First-principles data

At the r2SCAN level, orthorhombic Sc6Si2Bi [Immm, No. 71] shows a net magnetization of 0.00 μB per atom. At the r2SCAN+rVV10 level, triclinic C7H5BrClNO2 [P1, No. 1] shows a ⟨V_Bader⟩(C) of 8.7 Å^3, a ⟨V_Bader⟩(H) of 6.1 Å^3, a ⟨V_Bader⟩(O) of 16.2 Å^3, a ⟨V_Bader⟩(N) of 15.8 Å^3, a ⟨V_Bader⟩(Br) of 34.1 Å^3 and a ⟨V_Bader⟩(Cl) of 28.1 Å^3. According to r2SCAN+rVV10, orthorhombic Cs2LiCl3 [Cmcm, No. 63] has an electron effective mass m* of 0.49 mₑ. At the r2SCAN level, tetragonal DyCo2Si2 [I4/mmm, No. 139] shows a Dy 5d orbital occupancy per atom of 2.3, a Dy 5d-band center vs. EF (occupied states) of -3.15 eV, a Co 3d orbital occupancy per atom of 8.0, a Co 3d-band center vs. EF (occupied states) of -2.18 eV, a Si 3p orbital occupancy per atom of 3.0 and a Si 3p-band center vs. EF (occupied states) of -3.79 eV.